Relaxed structures from a DFT study of O3 adsorbed on Ru(10-15) precovered with 1.8 PhEt per nm²

They can include metastable forms and reference structures, such as a clean host or a free molecule. Learned potentials proposed many of the starting structures, and made any amorphous part.

A slab (C24H30O3Ru100), relaxed in rev-vdW-DF2 with the first 50 atoms held:
157
Lattice="14.2115 0 0 -6.4626 11.9131 0 0 0 25" pbc="T T F"
Ru 7.378 0.919 6
Ru 6.086 3.301 6
Ru 4.793 5.684 6
Ru 3.501 8.067 6
Ru 2.208 10.449 6
Ru 0.273 0.148 6.134
Ru -1.02 2.53 6.134
Ru -2.312 4.913 6.134
Ru -3.605 7.296 6.134
Ru -4.897 9.678 6.134
Ru 4.793 1.058 6.803
Ru 3.501 3.441 6.803
Ru 2.208 5.824 6.803
Ru 0.916 8.206 6.803
Ru -0.377 10.589 6.803
Ru 11.899 0.287 6.937
Ru 10.607 2.67 6.937
Ru 9.314 5.053 6.937
Ru 8.022 7.435 6.937
Ru 6.729 9.818 6.937
Ru 2.208 1.198 7.607
Ru 0.916 3.581 7.607
Ru -0.377 5.963 7.607
Ru -1.669 8.346 7.607
Ru -2.962 10.729 7.607
Ru 9.314 0.427 7.741
Ru 8.022 2.81 7.741
Ru 6.729 5.192 7.741
Ru 5.437 7.575 7.741
Ru 4.144 9.957 7.741
Ru -0.377 1.338 8.411
Ru -1.669 3.72 8.411
Ru -2.962 6.103 8.411
Ru -4.254 8.485 8.411
Ru -5.547 10.868 8.411
Ru 6.729 0.567 8.544
Ru 5.437 2.949 8.544
Ru 4.144 5.332 8.544
Ru 2.852 7.714 8.544
Ru 1.559 10.097 8.544
Ru 11.25 1.477 9.214
Ru 9.957 3.86 9.214
Ru 8.665 6.242 9.214
Ru 7.372 8.625 9.214
Ru 6.08 11.008 9.214
Ru 4.144 0.706 9.348
Ru 2.852 3.089 9.348
Ru 1.559 5.471 9.348
Ru 0.267 7.854 9.348
Ru -1.026 10.237 9.348
Ru 8.664 1.616 10.03
Ru 7.378 4.004 10.007
Ru 6.088 6.391 10.005
Ru 4.8 8.766 10.007
Ru 3.499 11.151 10.012
Ru 1.569 0.849 10.118
Ru 0.28 3.236 10.132
Ru -1.015 5.611 10.126
Ru -2.307 7.997 10.115
Ru -3.599 10.387 10.128
Ru 6.087 1.761 10.773
Ru 4.791 4.142 10.786
Ru 3.499 6.528 10.789
Ru 2.208 8.908 10.789
Ru 0.911 11.29 10.782
Ru 10.588 5.741 10.915
Ru 9.305 8.123 10.921
Ru 13.187 0.985 10.952
Ru 11.887 3.345 10.96
Ru 8.003 10.524 10.954
Ru 3.472 1.88 11.639
Ru 2.191 4.272 11.647
Ru 0.894 6.659 11.649
Ru -0.4 9.039 11.641
Ru -1.703 11.407 11.604
Ru 10.582 1.126 11.706
Ru 9.294 3.499 11.719
Ru 7.994 5.871 11.742
Ru 6.708 8.264 11.727
Ru 5.41 10.636 11.716
Ru 0.926 2.05 12.312
Ru -0.403 4.384 12.329
Ru -3.014 9.203 12.327
Ru -4.281 11.533 12.327
Ru -1.714 6.804 12.361
Ru 6.68 3.652 12.454
Ru 5.395 6.011 12.467
Ru 4.109 8.388 12.466
Ru 2.823 10.755 12.454
Ru 7.979 1.251 12.573
Ru 11.297 4.598 13.131
Ru 9.954 6.989 13.118
Ru 8.7 9.35 13.071
Ru 12.628 2.186 13.172
Ru 4.171 3.849 13.217
Ru 2.907 6.194 13.223
Ru 1.63 8.544 13.224
Ru 7.449 11.715 13.164
Ru 5.356 1.459 13.273
Ru 0.292 10.853 13.293
C -1.655 7.006 14.564
H -0.689 7.498 14.716
H 4.666 11.467 14.681
C 8.368 0.71 14.793
H 2.242 1.967 14.845
C 7.688 1.96 14.785
C -2.849 7.815 14.781
C 12.054 0.096 14.881
H 9.45 0.739 14.905
H 8.287 2.87 14.861
C -1.743 5.59 14.889
H -2.709 8.903 14.872
C 11.995 1.51 15.125
H -0.807 5.075 15.109
C 6.286 2.027 15.17
H 1.179 4.203 15.19
C 10.037 5.823 15.239
H 7.279 7.105 15.181
H 8.957 9.064 15.237
C 6.755 11.243 15.157
C 1.235 11.386 15.215
C 11.226 5.001 15.258
C 10.127 7.254 15.251
H 6.669 10.17 15.334
C 0.237 0.036 15.358
C 5.576 0.806 15.38
C 0.249 1.459 15.426
H 11.05 1.959 15.438
C -0.973 2.189 15.364
H 1.364 8.416 15.366
C -0.188 11.453 15.379
H 9.105 5.35 15.549
H 3.056 10.277 15.461
H 5.906 2.968 15.572
C 1.57 2.128 15.718
H -5.326 11.41 15.66
H 4.576 0.838 15.823
H -0.984 3.203 15.758
H 11.169 4.052 15.797
H -0.709 10.6 15.826
C 9.072 8.139 15.876
C 2.095 10.407 15.992
C 1.535 3.614 16.052
C 7.711 7.496 16.117
H 2.55 3.971 16.282
C 1.511 9.035 16.288
H 2.045 1.566 16.544
H 7.007 8.23 16.535
H 7.788 6.67 16.84
H 9.473 8.539 16.829
H 0.532 9.082 16.788
O 9.476 3.161 16.924
H 0.898 3.829 16.924
H 2.194 8.455 16.924
H 2.343 10.911 16.947
O 9.789 1.04 17.572
O 9.273 2.222 17.846

A slab (C24H30O3Ru100, net moment 0.6 μB), relaxed in rev-vdW-DF2 with the first 50 atoms held:
157
Lattice="14.2115 0 0 -6.4626 11.9131 0 0 0 25" pbc="T T F"
Ru 7.378 0.919 6
Ru 6.086 3.301 6
Ru 4.793 5.684 6
Ru 3.501 8.067 6
Ru 2.208 10.449 6
Ru 0.273 0.148 6.134
Ru -1.02 2.53 6.134
Ru -2.312 4.913 6.134
Ru -3.605 7.296 6.134
Ru -4.897 9.678 6.134
Ru 4.793 1.058 6.803
Ru 3.501 3.441 6.803
Ru 2.208 5.824 6.803
Ru 0.916 8.206 6.803
Ru -0.377 10.589 6.803
Ru 11.899 0.287 6.937
Ru 10.607 2.67 6.937
Ru 9.314 5.053 6.937
Ru 8.022 7.435 6.937
Ru 6.729 9.818 6.937
Ru 2.208 1.198 7.607
Ru 0.916 3.581 7.607
Ru -0.377 5.963 7.607
Ru -1.669 8.346 7.607
Ru -2.962 10.729 7.607
Ru 9.314 0.427 7.741
Ru 8.022 2.81 7.741
Ru 6.729 5.192 7.741
Ru 5.437 7.575 7.741
Ru 4.144 9.957 7.741
Ru -0.377 1.338 8.411
Ru -1.669 3.72 8.411
Ru -2.962 6.103 8.411
Ru -4.254 8.485 8.411
Ru -5.547 10.868 8.411
Ru 6.729 0.567 8.544
Ru 5.437 2.949 8.544
Ru 4.144 5.332 8.544
Ru 2.852 7.714 8.544
Ru 1.559 10.097 8.544
Ru 11.25 1.477 9.214
Ru 9.957 3.86 9.214
Ru 8.665 6.242 9.214
Ru 7.372 8.625 9.214
Ru 6.08 11.008 9.214
Ru 4.144 0.706 9.348
Ru 2.852 3.089 9.348
Ru 1.559 5.471 9.348
Ru 0.267 7.854 9.348
Ru -1.026 10.237 9.348
Ru 8.664 1.616 10.029
Ru 7.378 4.004 10.007
Ru 6.088 6.391 10.004
Ru 4.799 8.765 10.007
Ru 3.499 11.151 10.012
Ru 1.569 0.849 10.118
Ru 0.28 3.236 10.133
Ru -1.015 5.611 10.126
Ru -2.307 7.997 10.115
Ru -3.599 10.387 10.129
Ru 6.087 1.761 10.772
Ru 4.791 4.142 10.787
Ru 3.498 6.527 10.789
Ru 2.208 8.908 10.789
Ru 0.911 11.288 10.782
Ru 10.589 5.741 10.915
Ru 9.305 8.123 10.921
Ru 13.187 0.985 10.952
Ru 11.887 3.344 10.96
Ru 8.003 10.524 10.954
Ru 3.472 1.881 11.64
Ru 2.191 4.272 11.647
Ru 0.893 6.658 11.649
Ru -0.401 9.039 11.641
Ru -1.704 11.409 11.604
Ru 10.582 1.127 11.706
Ru 9.293 3.498 11.718
Ru 7.993 5.871 11.74
Ru 6.708 8.264 11.727
Ru 5.41 10.636 11.716
Ru 0.926 2.049 12.312
Ru -0.404 4.384 12.33
Ru -3.015 9.203 12.326
Ru -4.281 11.533 12.327
Ru -1.715 6.805 12.363
Ru 6.679 3.65 12.454
Ru 5.394 6.011 12.467
Ru 4.108 8.388 12.466
Ru 2.824 10.755 12.455
Ru 7.979 1.249 12.57
Ru 11.296 4.598 13.129
Ru 9.954 6.989 13.117
Ru 8.699 9.35 13.07
Ru 12.625 2.183 13.173
Ru 4.171 3.849 13.218
Ru 2.906 6.194 13.223
Ru 1.629 8.544 13.225
Ru 7.449 11.715 13.164
Ru 5.36 1.46 13.274
Ru 0.289 10.853 13.291
C -1.673 7.001 14.57
H -0.709 7.496 14.724
H 4.684 11.433 14.694
C 8.381 0.664 14.792
C 7.74 1.935 14.772
C -2.871 7.804 14.791
C 12.065 0.076 14.887
H 9.464 0.66 14.9
H 2.237 1.99 14.855
H 8.367 2.824 14.86
C -1.755 5.585 14.893
H -2.735 8.892 14.888
C 11.99 1.491 15.122
H -0.817 5.073 15.115
C 6.34 2.042 15.157
H 1.154 4.221 15.171
C 10.023 5.805 15.236
H 7.263 7.073 15.152
H 8.929 9.041 15.243
C 6.776 11.239 15.163
C 1.215 11.362 15.218
C 11.216 4.989 15.258
C 10.107 7.236 15.253
H 6.704 10.166 15.346
C 0.25 0.047 15.353
C 5.597 0.847 15.386
C 0.245 1.472 15.424
H 11.04 1.93 15.438
C -0.987 2.184 15.365
H 1.343 8.372 15.353
C -0.207 11.472 15.374
H 9.093 5.325 15.538
H 3.016 10.234 15.509
H 5.987 2.997 15.551
C 1.557 2.155 15.72
H -5.304 11.433 15.651
H 4.605 0.911 15.842
H -1.011 3.197 15.762
H 11.158 4.038 15.793
H -0.756 10.634 15.816
C 9.041 8.112 15.876
C 1.507 3.643 16.041
C 2.041 10.368 16.012
C 7.68 7.459 16.096
H 2.518 4.01 16.277
C 1.435 8.999 16.279
H 6.967 8.187 16.51
H 2.029 1.604 16.556
H 0.428 9.05 16.72
H 7.754 6.63 16.814
H 9.43 8.504 16.836
O 9.484 3.18 16.937
H 0.861 3.86 16.906
H 2.076 8.418 16.956
H 2.265 10.861 16.977
O 9.723 1.027 17.533
O 9.213 2.212 17.819
